Simulation summary

Formula; Space group; System; Theory; Remark; Result
CH3C(CH2)N/NiSi(111) with mixed Ni/Si termination; -; -; r2SCAN+rVV10//rev-vdW-DF2; the same calculation in rev-vdW-DF2 missed its lab check; formation energy taking CH4(g), NH3(g) and H2(g) as reference states 1.93 eV
bare (111) face of copper; -; "reaction HfCp(NMe2)3 → C11H22HfN3* + H* (by C-H scission; HfCp(NMe2)3 = (cyclopentadienyl)tris(dimethylamido)hafnium) at a full inhibitor layer of hexanethiol (bound by HexSH → C6H13S* + ½ H2; 6.1 per nm²), simulation cell cross-section 1.48 nm²"; rev-vdW-DF2//r2SCAN+rVV10; "not checked against measurements; a surface atom is drawn up, over an unknown barrier; from a constrained structure, not a true saddle; its electronic state is in doubt"; "ETS relative to the separated reactants 4.33 eV; ΔE‡ (from the adsorbed state) 4.75 eV; shift of the transition-state energy by the inhibitor, inhibited less uninhibited surface, each at its best site 4.67 eV"
HfO2:Si (Pca2₁, Si on 6.25% of cation sites); -; (001) epitaxial film, biaxial strain of -1%, alloy modelled by one Hf30Si2O64 SQS, spatially uniform switching where the spacer layers turn polar and the polar layers turn into spacers; r2SCAN+rVV10; "this method missed its lab check; real films switch at far lower fields"; "forward intrinsic coercive field (maximum-slope estimate from the switching path) 10.5 MV/cm; intrinsic Ec from the steepest slope of the path (backward) 11.1 MV/cm"
dissociation of an isolated ZrCl2I molecule into ZrCl2 and I⁻ upon capture of a free electron; -; -; B2GP-PLYP-D3(BJ)//ωB97X-D3(BJ); not checked against measurements; thermochemical threshold Eth(0 K) 0.99 eV
ZrO2 in the tetragonal P42/nmc structure with Gd replacing 6.25% of the cations, charge-balanced by vacancies on 1.56% of the O sites; -; coherent with the (001) plane of the polar phase at -3% biaxial strain, in its own most stable orientation, one SQS supercell (Zr30Gd2O63); LDA; not checked against measurements; mean optical dielectric constant 5.53
Cu4Al; P213; -; optB88-vdW//rev-vdW-DF2; -; ΔfH at T = 298 K within the harmonic approximation -0.115 eV atom⁻¹
N_O defect in a-In-Zn-O (In/Zn = 5/1); -; O site originally coordinated by three In at 2.09, 2.10 and 2.16 Å, Fermi level at the CBM, relative to ½N2 and ½O2; HSE06 (relaxed in HSE06); "a learned potential made the glass; not checked against measurements, and a related check on crystals missed; one site in one model; may include the glass's own relaxation"; "energy of formation for charge state +1 4.71 eV; energy of formation for charge state 0 5.04 eV; energy of formation for charge state -1 4.28 eV"
Heusler Ni2ScAl; -; -; r2SCAN; not checked against measurements; "PDOS_Ni-p(EF)/ΣPDOS(EF) 3 %; Ni d contribution to the projected density of states at the Fermi level 51 %"
gaseous CrBr3⁺; -; triplet, cation of: chromium tribromide; ωB97X-D3(BJ); a ground state's spin is unsure; zero-point vibrational energy 0.082 eV
extra Mo atom in organosilicate glass (SiCOH) with CH2 as a quarter of its bridges; -; EF = E_CBM − Eg/2; DD-PBE0 on r2SCAN geometries; "not checked against measurements; the glass is a bond-switching model; no lower charge was tried"; most stable charge state 1 e
(101) surface of α-cristobalite SiO2 with a single-silanol density of 4.9 nm⁻²; -; "etch step (*O)2SiF2 + MeOH(g) → (*O)SiF2(OCH3) + *OH (MeOH breaking the Si-O back bond; once the site has reacted with 1 HF), supercell cross-section 1.63 nm²"; r2SCAN+rVV10; -; "Si-O distance at the transition state (a bond that the reaction forms) 1.72 Å; O-H distance at the transition state (a bond that the reaction forms) 1.23 Å; oxygen–hydrogen separation in the transition state for the bond that breaks 1.20 Å; silicon–oxygen separation in the transition state for the bond that breaks 1.87 Å; lower bound on the imaginary frequency of the transition state 1058 1/cm"
clean amorphous HfO2 surface; -; reaction Hf(acac)2* + Hacac(g) → Hf(acac)3* + H* (on O) at a top Hf atom (originally bonded to 5 O), 1.19 nm^2 surface supercell; RPBE//r2SCAN+rVV10; "not checked against measurements; a state may be metastable; crowded by its periodic images; one patch of a glass that a learned potential made"; reaction energy ΔE for taking up the ligand -0.45 eV
gas-phase reaction Fe(C6H6)(dmbd) → Fe(C6H6) + dmbd; -; dmbd: 2,3-dimethylbutadiene; ωB97M(2)//PBE0-D3(BJ); "not checked against measurements; the functionals disagree widely; far from the other functionals"; bond dissociation enthalpy at 298 K 417.3 kJ/mol
O vacancy occupied by a single H atom in amorphous In-Ga-Zn-O (In:Ga:Zn = 1:2:1); -; -; r2SCAN; "a learned potential made the glass; not checked against measurements; the RPA puts such levels lower in energy; some of its traps are shallow in r2SCAN, and may ionise in a larger cell"; "spread (1σ) of the +1/-1 defect transition level over sites 0.31 eV; site-to-site variation (standard deviation) of the +1/-1 level, after any energetically favourable hop at each charge 0.28 eV"
β-silicon nitride; -; O_{N}-P_{Si} complex, charge +1, spin 1/2, on the N site with 3 Si at a mean 1.73 Å, about Cs symmetry, nucleus: Si with 4 N at 1.70 to 1.78 Å, 2.89 Å from the atom with the most spin, mean of 2 alike; PBEsol on HSE06 geometries; "this charge is never the stable one; the isotropic part lacks core polarization"; "isotropic hyperfine constant a(²⁹Si) 2.68 MHz; anisotropic ²⁹Si hyperfine constant b (A∥ = a + 2b) -0.46 MHz"
gas-phase reaction SiH3Cl → SiH2 + HCl; -; -; rev-vdW-DF2//ωB97M-V; "the same calculation in ωB97M-V missed its lab check on main-group barriers; the saddle lies below the separated products"; enthalpy of activation at 298 K for a single step 266.8 kJ/mol
H-covered GaN(0001)-2×2 with N adatoms; -; "reaction In(CH3)3(g) + H* → In(CH3)2* + CH4(g) (exchange with a surface group; the molecule's C atom bonds to the surface group's H atom, and the rest of the molecule stays on the surface) at a surface N adatom, 1.05 nm² cell"; transition-state theory on r2SCAN+rVV10; not checked against measurements; "common logarithm of the barrier-crossing frequency per free site, in s⁻¹, from the gas at 1 Torr and 700 °C -1.2; common logarithm of the barrier-crossing frequency per free site, in s⁻¹, from the gas at 1 Torr and 900 °C -0.8; common logarithm of the barrier-crossing frequency per free site, in s⁻¹, from the gas at 1 Torr and 1100 °C -0.5; log10 of the rate coefficient in s⁻¹ for crossing the barrier out of the adsorbed state at 700 °C 5.7; log10 of the rate coefficient in s⁻¹ for crossing the barrier out of the adsorbed state at 900 °C 6.8; log10 of the rate coefficient in s⁻¹ for crossing the barrier out of the adsorbed state at 1100 °C 7.6"
amorphous phase of In-Ga-Zn-O with 3:1:1 cation stoichiometry; -; "In atom (bonded to 6 O; 3.57 Å from the defect) at an O vacancy holding two H (charge 0; as two H on metals; the missing O was bonded to 2 In and 2 Zn; nearest metals Zn at 1.9 Å, In at 2.2 Å, Zn at 2.5 Å, In at 2.5 Å and Zn at 3.0 Å)"; HSE06 on r2SCAN geometries; "such values missed their lab check, which had only other elements; a learned potential made the glass"; C_Q(¹¹⁵In) -265 MHz
hydroxylated w-ZnO(0001) with a bridging OH coverage of 5.6 nm⁻²; -; "surface Zn atom (bonded to 3 O, and to Cl of the adsorbate; 1.1 Å below the adsorbate-free surface's top heavy atom; one of 2 alike) beside the adsorbed product of the step O-H* + ZrCl4 → O-ZrCl3* + HCl, θ = 0.92 nm⁻²"; r2SCAN+rVV10; "the slab has an unscreened polarization field; the product may have lower forms"; "minimum Zn–O bond length 1.98 Å; longest Zn–O bond 2.07 Å; Zn–Cl bond length to the adsorbate 2.46 Å"
first TS in the In-O bond-breaking reaction of HF2⁻(aq) with the In2O3 model cluster In(OH)F(H2O)-OIn(OH)2(H2O); -; "3 further explicit waters, etchant at 1 mol/L, a path on which the metal first binds the new group; at this point: In-F forms and In-O breaks"; ωB97M-V/SMD//B3LYP-D4; -; "Wiberg bond order (WBO) of the indium–oxygen bond to the leaving group 0.40; IAO charge on the central In atom 1.61 e; q_IAO(leaving O) -0.90 e; Wiberg index for the partially formed In-F bond 0.16"
AlN:Gd (8.33 cat%), layered hexagonal structure with the layers fixed flat; -; in-plane cell vectors of the wurtzite phase's (0001) plane scaled by +1% biaxial strain, one special quasi-random Al44Gd4N48 cell; HSE06 on r2SCAN+rVV10 geometries; "not checked against measurements; 4f levels left out"; "E_VBM − E_VBM(wurtzite film), aligned at the anions 1.17 eV; bottom of the conduction band relative to that in the wurtzite film after aligning at the anion sites 0.01 eV"
hexagonal magnesium diboride; -; (10-11)-oriented single crystal, current in the (10-11) plane at 90° to [-12-10], completely diffuse boundary scattering at the surfaces; r2SCAN + a Boltzmann size-effect model; "not checked against measurements; its bulk resistivity comes from a calculation that missed its lab check"; "electrical resistivity at T = 295 K for a square cross-section interconnect line with 5 nm width 25.7 μΩ·cm; electrical resistivity at T = 295 K for a square cross-section interconnect line with 10 nm width 15.9 μΩ·cm; electrical resistivity at T = 295 K for a square cross-section interconnect line with 20 nm width 10.9 μΩ·cm"
the gas-phase protolysis MoOCl4 + HCOOH → MoO(HCOO)Cl3 + HCl; -; -; transition-state theory with Eckart tunneling on r2SCAN-D4//ωB97X-D3(BJ); "the same calculation in ωB97M-V missed its lab check on rates; overstated, as the saddle lies below the reactants"; "log10 of the bimolecular rate constant in cm³/(molecule·s) at 100 °C (high-pressure limit) -13.1; log10 of the bimolecular rate constant in cm³/(molecule·s) at 200 °C (high-pressure limit) -13.2; log10 of the bimolecular rate constant in cm³/(molecule·s) at 300 °C (high-pressure limit) -13.2; log10 of the bimolecular rate constant in cm³/(molecule·s) at 400 °C (high-pressure limit) -13.2"
reaction Nb(N(CH3)2)5(g) + 2 SiHCl3(g) → NbSi2(s) + 5 CH3NCH2(g) + 1/2 H2(g) + 6 HCl(g); -; -; optB88-vdW//rev-vdW-DF2; this method missed its lab check, putting depositions too far uphill; "reaction energy (electronic) 10.10 eV; reaction free energy at 200 °C with each gas at 1 bar 3.19 eV; reaction free energy at 300 °C with each gas at 1 bar 1.93 eV; reaction free energy at 400 °C with each gas at 1 bar 0.68 eV"
reaction TiCpCl3* → Ti(cyclo[CCHCHCHCH])Cl3* + H* on Si-terminated C54-TiSi2(111) precovered with 7.3 CH3 per nm²; -; cell cross-section 1.36 nm^2; harmonic transition-state theory on r2SCAN+rVV10//rev-vdW-DF2; "the same calculation in rev-vdW-DF2 missed its lab check on clean surfaces' barriers; the surface itself rearranges; counts from the reactant's rearranged layer; the top may be too high, as its layer is in a higher form than the reactant's; may include a further rebuilding of the surface; may be too fast, as any rise to the separated fragments isn't counted"; log10 of the probability of reaction per impinging gas molecule at 300 °C, provided the layer does not block it -19.7
In-Ga-O in the amorphous phase (In:Ga at. ratio 3:1); -; "O atom (bonded to 1 In and 2 Ga; to 2 In and 1 Ga without the defect; 2.91 Å from the defect) at an O vacancy holding one H (charge -1; as H on metal; the missing O was bonded to 3 In and 1 Ga; nearest metals In at 2.1 Å, Ga at 2.2 Å, In at 2.5 Å, In at 2.7 Å and In at 3.7 Å)"; r2SCAN; "such values missed their lab check; a learned potential made the glass; it may ionize in a larger cell; metals trap two of the electrons, and in HSE06 such forms are almost never as stable as charge +1"; "¹⁷O quadrupolar coupling constant C_Q 4.11 MHz; ηQ 0.51"
TiN(111) slab with NH groups filling all the positions that would continue the N sublattice; -; MoCl5 adsorbed, simulation cell cross-section 0.93 nm²; optB88-vdW//r2SCAN+rVV10; "not checked against measurements; crowded by its periodic images; the adsorbed molecule is an ion"; energy of molecular adsorption, with negative values meaning bound -2.12 eV
the gas-phase dissociative ionization e⁻ + Zn(OMe)2 → Zn(OMe)⁺ + OCH3 + 2 e⁻; -; -; ωB97M-V//ωB97X-D3(BJ); not checked against measurements; thermochemical threshold Eth(0 K) 11.89 eV
gas-phase reaction HfHCl3 → HfHCl2 + Cl; -; -; ωB97M-V//PBE0-D3(BJ); not checked against measurements; "bond dissociation enthalpy at 298 K 523.0 kJ/mol; Gibbs free energy of reaction at 298 K and 1 bar 480 kJ/mol; Gibbs free energy of reaction at 500 K and 1 bar 450 kJ/mol; Gibbs free energy of reaction at 700 K and 1 bar 420 kJ/mol"
CH3C(C)N adsorbed on the Co(0001) surface; -; -; optB88-vdW//rev-vdW-DF2; the same calculation in rev-vdW-DF2 missed its lab check; formation energy taking CH4(g), NH3(g) and H2(g) as reference states 3.35 eV
gas-phase dissociative electron attachment e⁻ + MoOCl(OiPr) → MoOCl⁻ + OiPr; -; -; B2GP-PLYP-D3(BJ)//ωB97X-D3(BJ); "not checked against measurements; a ground state's spin is unsure"; thermochemical threshold Eth(0 K) 2.91 eV
gaseous MnCl; -; name: manganese monochloride; ωB97M-V//ωB97X-D3(BJ); -; spin multiplicity of the ground state 7